Calculated properties

compound, symmetry, system, functional, calculated band-gap energy [eV]
FeCo₂Pt, #25, +0.8% uniaxial strain along [010], DFT (PBEsol), 0.0
stannous sulfate, -, "atomically thin sheet, -1% biaxial strain in its plane", HSE06@PBE, 5.5
orthorhombic zinc silicon nitride, #33, "+3% uniaxial strain along [010], other dimensions held", HSE06@PBE, 4.3
GeSi₅N₈, #166, -2% biaxial strain in the (0001) plane, HSE06@PBE, 4.0